Cd2 S3 Zn1 (Imm2), free carriers (electrons) / HSE06 with spin–orbit coupling / Seebeck coefficient S at T = 600 K and doping concentration 1e+18 cm⁻³: -366 μV/K / Seebeck coefficient S at T = 600 K and doping concentration 1e+19 cm⁻³: -180 μV/K / Seebeck coefficient S at T = 600 K and doping concentration 1e+20 cm⁻³: -56 μV/K
Cs1 S4 Si1 Tb1 (P212121) / r2SCAN+rVV10 and r2SCAN / maximum TSM electromechanical coupling k²: 0.0 % / max. e31,f (clamped film): 0.04 C/m² / maximum energy harvesting figure of merit: 0.02 GPa
CsFeMo2O8 (P-3) / r2SCAN+U and HSE06 / largest ωLO among the polar modes: 964 cm^-1
Al1 Ca2 S5 Sc1 (Cmc21) / r2SCAN / average frequency weighted by the Ca partial VDOS: 154 cm^-1 / average frequency weighted by the Sc partial VDOS: 216 cm^-1 / average frequency weighted by the Al partial VDOS: 332 cm^-1 / average frequency weighted by the S partial VDOS: 235 cm^-1
Cs(NH3)NH2 (Pnma), holes / HSE06 with spin–orbit coupling (remark: The holes are so heavy that they may hop rather than move in bands, which the calculation assumes) / Seebeck coefficient S at T = 300 K and doping concentration 1e+18 cm⁻³: 790 μV/K / Seebeck coefficient S at T = 300 K and doping concentration 1e+19 cm⁻³: 591 μV/K / Seebeck coefficient S at T = 300 K and doping concentration 1e+20 cm⁻³: 393 μV/K / Seebeck coefficient S at T = 300 K and doping concentration 1e+21 cm⁻³: 196 μV/K
SnS2 (R-3m) / r2SCAN with spin–orbit coupling / intrinsic σ/τ at 900 K: 0.00054 ×10¹⁸ per Ω m s
Br9 Cs3 Er2 (R-3c), temp. 300 K / r2SCAN+rVV10 / ω at 50% κph accumulation: 22 cm^-1 / ω at 90% κph accumulation: 90 cm^-1
Rb3CrF7 (P4/mbm) / r2SCAN+U and HSE06 / ε(0): 8.0
Al8 Ca1 Cu4 (I4/mmm) / r2SCAN / λe-ph: 0.19 / proportion of the total e-ph coupling strength λ carried by the three lowest-lying branches: 15 % / Tc: 0.00 K / Tc (anisotropic): 0.00 K / phonon-enhanced Sommerfeld coefficient: 7.5 mJ/(K² mol of formula units) / Fermi-level density of states g(EF) summed over spin: 0.20 per eV per atom
BaCuTeF (P4/nmm) / HSE06 with spin–orbit coupling / ratio of a-axis electrical conductivity to relaxation time at 900 K without doping: 0.00018 ×10¹⁸ per Ω m s / undoped conductivity σ along lattice vector c divided by scattering time τ at 900 K: 2.1e-05 ×10¹⁸ per Ω m s
Nd5Sb3 (P63/mcm) / r2SCAN / Drude plasma frequency in the a direction: 2.1 eV / Drude plasma energy ħω_p in the c direction: 3.8 eV
metanatrolite (Na2Al2Si3O10) (C2) / r2SCAN (remark: signs depend on the cell's orientation) / electro-optic coefficient r12: -0.50 pm/V / electro-optic coefficient r52: 0.26 pm/V / electro-optic coefficient r61: -0.21 pm/V / electro-optic coefficient r41: 0.12 pm/V / electro-optic coefficient r43: 0.08 pm/V / electro-optic coefficient r63: 0.06 pm/V
YScO2S (P4mm) / r2SCAN / powder SHG coefficient: 8.14 pm/V / maximum SHG coefficient d for parallel pump and harmonic polarizations: 17.5 pm/V / Miller's ratio: 0.181 pm/V
Fe1 La3 O6 (Cmc21) / HSE06 / high-frequency dielectric constant: 3.95 / refraction index: 1.99 / birefringence δ: 0.036 / normal-incidence reflectivity from ε∞: 0.109 / αe: 18.8 Å³ per formula unit
hafnium tritelluride (P21/m) / r2SCAN+rVV10 / density of states at the Fermi level with spin-orbit coupling: 0.28 per eV per atom
Co1 F8 Sb2 (C2/m) / r2SCAN+U+rVV10 and HSE06 (remark: has imaginary modes) / high-frequency dielectric constant: 2.41 / refraction index: 1.55 / birefringence δ: 0.088 / normal-incidence reflectivity from ε∞: 0.047 / αe: 13.9 Å³ per formula unit / largest ωLO among the polar modes: 606 cm^-1
Sr3CoSb2O9 (C2/m) / r2SCAN+U (remark: has imaginary modes; without LO-TO splitting) / ω_max(Γ): 767 cm^-1
orthorhombic barium metaniobate (C2221), free carriers (electrons) / r2SCAN with spin–orbit coupling / Seebeck coefficient S at T = 300 K and doping concentration 1e+18 cm⁻³: -694 μV/K / Seebeck coefficient S at T = 300 K and doping concentration 1e+19 cm⁻³: -496 μV/K / Seebeck coefficient S at T = 300 K and doping concentration 1e+20 cm⁻³: -299 μV/K / Seebeck coefficient S at T = 300 K and doping concentration 1e+21 cm⁻³: -105 μV/K
Zn3Se2S (Cc) / r2SCAN / mean on-site force constant Φii of Zn: 103 N/m / mean on-site force constant Φii of Se: 145 N/m / mean on-site force constant Φii of S: 148 N/m
PZT 40/60 (Pmm2) / r2SCAN (remark: without LO-TO splitting) / ω_max(Γ): 736 cm^-1
Ba2 Cr1 S3 (Pnma) / r2SCAN+rVV10 (remark: without LO-TO splitting) / ω_max(Γ): 318 cm^-1
F2 I1 Na1 O2 (Cmcm), holes in the valence band / HSE06 with spin–orbit coupling / Seebeck coefficient S at T = 600 K and doping concentration 1e+18 cm⁻³: 839 μV/K / Seebeck coefficient S at T = 600 K and doping concentration 1e+19 cm⁻³: 641 μV/K / Seebeck coefficient S at T = 600 K and doping concentration 1e+20 cm⁻³: 442 μV/K / Seebeck coefficient S at T = 600 K and doping concentration 1e+21 cm⁻³: 242 μV/K
B12 H18 N2 Na2 (P-3m1), holes in the valence band / r2SCAN with spin–orbit coupling (remark: The holes are so heavy that they may hop rather than move in bands, which the calculation assumes) / Seebeck coefficient S at T = 300 K and doping concentration 1e+18 cm⁻³: 805 μV/K / Seebeck coefficient S at T = 300 K and doping concentration 1e+19 cm⁻³: 607 μV/K / Seebeck coefficient S at T = 300 K and doping concentration 1e+20 cm⁻³: 408 μV/K / Seebeck coefficient S at T = 300 K and doping concentration 1e+21 cm⁻³: 210 μV/K
Al8 Co1 O16 Zn3 (P-4m2) / r2SCAN+U / energy above the convex hull: 0.0 meV atom⁻¹ / calculated density: 4.57 g/cm^3